{"compound": "WMoP2Cl2", "space_group": "P-6m2", "method": "DFT-PBE", "mean density of states in a window of roughly ±0.2 eV centred on EF [states/eV per atom]": 0.674}
{"compound": "InBC", "space_group": "P-6m2", "method": "DFT (LDA)", "mean density of states in a window of roughly ±0.2 eV centred on EF [states/eV per atom]": 0.220, "average Fermi velocity [10⁵ m/s]": 8.481}